According to r²SCAN, BaMgAgGa in R3m has a unit-cell edge length a of 4.726 Å, a lattice parameter c of 17.63 Å, a ρ of 4.956 g/cc, an avg. NN distance rNN of 2.904 Å and an average nearest-neighbor distance around Ga (CN = 6) of 2.840 Å. At the r²SCAN level, substitutional Se on the S site (Se_S) in YAsS in No. 62 (sublattice concentration 1/16) shows a unit-cell edge length a of 17.05 Å, a lattice parameter b of 3.815 Å, a lattice parameter c of 3.854 Å, an average distance from the dopant site to its 5 nearest neighbors of 2.859 Å and a change in average atomic volume of 0.440 %. At the r²SCAN level, substitutional K on the Ba site (K_Ba) in NaBa3RuO6 in No. 167 (sublattice concentration 1/12) (remark: not the ground state) shows a unit-cell edge length a of 10.14 Å, a lattice parameter c of 11.84 Å, an average distance from the dopant site to its 8 nearest neighbors of 2.826 Å and a change in average atomic volume of -0.322 %. According to r²SCAN, substitutional Ga on the Ti site (Ga_Ti) in CaTiSb2 in No. 166 (sublattice concentration 1/7) has a unit-cell edge length a of 4.128 Å, a lattice parameter c of 21.68 Å, an average distance from the dopant site to its 6 nearest neighbors of 2.892 Å and a change in average atomic volume of 1.211 %. According to r²SCAN, substitutional B on the N site (B_N) (next to 2 Hf, 2 Nb and 2 Ti) in HfTi2NbN4 in No. 65 (sublattice concentration 1/16) has a unit-cell edge length a of 6.217 Å, a lattice parameter b of 8.728 Å, a lattice parameter c of 3.105 Å, an average distance from the dopant site to its 6 nearest neighbors of 2.174 Å and a change in average atomic volume of 1.094 %. At the HSE level, substitutional Zn on the Ge site (Zn_Ge) (site 1 of 2) in germanium disulfide (GeS2) in No. 43 (sublattice concentration 1/12) shows a unit-cell edge length a of 10.29 Å, a lattice parameter b of 22.73 Å, a lattice parameter c of 8.975 Å, an average distance from the dopant site to its 4 nearest neighbors of 2.362 Å and a change in average atomic volume of 0.760 %. According to r²SCAN, substitutional Ga on the Pt site (Ga_Pt) (site 2 of 2) in Fe6Pt2PdNi in No. 99 (dopant: Ga, 25%) has a unit-cell edge length a of 2.684 Å, a lattice parameter c of 17.95 Å, an average distance from the dopant site to its 12 nearest neighbors of 2.690 Å and a change in average atomic volume of -0.802 %. According to HSE, KCuS in No. 62 has a unit-cell edge length a of 10.76 Å, a lattice parameter b of 5.371 Å and a lattice parameter c of 6.295 Å. At the r²SCAN level, Pd6CuZn2 in No. 69 shows a unit-cell edge length a of 4.046 Å, a lattice parameter b of 10.34 Å and a lattice parameter c of 12.13 Å. At the r²SCAN level, Cd2HgTe3 in No. 31 shows a unit-cell edge length a of 4.644 Å, a lattice parameter b of 13.92 Å and a lattice parameter c of 6.558 Å. At the r²SCAN level, AgBGeO4 in No. 82 shows a unit-cell edge length a of 4.879 Å and a lattice parameter c of 7.039 Å. According to r²SCAN, substitutional Mg on the In site (Mg_In) (next to 1 As and 3 Sb) in In2Al4AsSb5 in No. 1 (sublattice concentration 1/4) has a unit-cell edge length a of 4.281 Å, a lattice parameter b of 7.289 Å, a lattice parameter c of 11.66 Å, an average distance from the dopant site to its 4 nearest neighbors of 2.755 Å and a change in average atomic volume of -0.736 %. At the r²SCAN level, substitutional Zn on the Al site (Zn_Al) in Zr5AlC2 in No. 187 (sublattice concentration 1/4) shows a unit-cell edge length a of 3.306 Å, a lattice parameter c of 15.29 Å, an average distance from the dopant site to its 12 nearest neighbors of 3.175 Å and a change in average atomic volume of -0.045 %. According to r²SCAN, Mg3Hf2TaN6 in No. 12 has a unit-cell edge length a of 13.65 Å, a lattice parameter b of 3.132 Å and a lattice parameter c of 6.281 Å. At the r²SCAN level, substitutional Pd on the Rh site (Pd_Rh) in Hf2RuRh in No. 225 (sublattice concentration 1/8) shows a unit-cell edge length a of 6.491 Å, an average distance from the dopant site to its 8 nearest neighbors of 2.819 Å and a change in average atomic volume of 0.350 %. At the r²SCAN level, Au3InAl in No. 11 shows a unit-cell edge length a of 5.438 Å, a lattice parameter b of 4.320 Å, a lattice parameter c of 8.085 Å, a ρ of 12.81 g/cc, an avg. NN distance rNN of 2.675 Å and an angle between the a and c axes of the conventional cell of 91.51 °.